Simulation summary

compound; space group; method; hole mass (at 2° from a) [m_e]; hole mass (along b) [m_e]
C2H12CuN8O8; C2/c, no. 15; r²SCAN+rVV10; 6.5; 11